Q: What does r2SCAN+U fit to orders, Monte Carlo give for BaMnO2 [P21/c] (transition: Néel)?
A: The Néel temperature TN from a fit to the energies of magnetic orderings is 244 K.

Q: What does r2SCAN+U fit to orders, Monte Carlo give for RbCoO2 [I-42d, No. 122] (transition: Néel)?
A: The Néel temperature TN from a fit to the energies of magnetic orderings is 667 K.

Task: estimate the r2SCAN+rVV10 fit to orders, Monte Carlo result for BaMn2As2 (barium manganese arsenide) [I4/mmm, No. 139] (transition: Néel).
Answer: Néel temperature TN from a fit to the energies of magnetic orderings 592 K
As measured, it has a Néel temperature of 625 K (ThCr2Si2 type).

Task: estimate the r2SCAN+U fit to orders, Monte Carlo result for cubic strontium manganite.
Answer: Néel temperature TN from a fit to the energies of magnetic orderings 158 K
In the lab, it shows a Néel temperature of 233 K (cubic perovskite).

Q: What does r2SCAN+U fit to orders, Monte Carlo give for KMn2O4 [P2_1/m, No. 11] (transition: Néel)?
A: The Néel temperature TN from a fit to the energies of magnetic orderings is 59 K.

Q: What does r2SCAN+U fit to orders, Monte Carlo give for BiCoF6 [P2/c, No. 13] (transition: Néel)?
A: The Néel temperature TN from a fit to the energies of magnetic orderings is 26 K.

Q: What does r2SCAN+U fit to orders, Monte Carlo give for MnFeF6 [P2/c, No. 13] (transition: Néel)?
A: The Néel temperature TN from a fit to the energies of magnetic orderings is 215 K.

Q: What does r2SCAN+U fit to orders, Monte Carlo give for MnSO3 (manganese sulfite) [R-3, No. 148]?
A: The Néel temperature TN from a fit to the energies of magnetic orderings is 30 K.